First-principles data

[r²SCAN+U+rVV10 shifted to the HSE06 gap] KAg2VBr6 [P1]: long-wavelength refractive index = 2.07, ε∞ = 4.27, 589 nm refractive index = 2.07, long-wavelength birefringence = 0.065, birefringence at a wavelength of 589 nm = 0.227, threshold energy for direct absorption of 1 per micrometer = 1.78 eV
[r²SCAN+rVV10 shifted to the HSE06 gap] Rb2LaDySe4 [P2/m]: long-wavelength refractive index = 2.25, ε∞ = 5.07, 589 nm refractive index = 2.40, long-wavelength birefringence = 0.116, birefringence at a wavelength of 589 nm = 0.160, Abbe no. = 11
[r²SCAN+U shifted to the HSE06 gap] Ag3MnF6 [P21/c]: long-wavelength refractive index = 1.77, ε∞ = 3.12, 589 nm refractive index = 1.83, long-wavelength birefringence = 0.071, birefringence at a wavelength of 589 nm = 0.093, Abbe no. = 13
[r²SCAN shifted to the HSE06 gap] La2SnO2Se3 [Pnma]: long-wavelength refractive index = 2.57, ε∞ = 6.59, 589 nm refractive index = 2.85, long-wavelength birefringence = 0.197, birefringence at a wavelength of 589 nm = 0.319, threshold energy for direct absorption of 1 per micrometer = 2.12 eV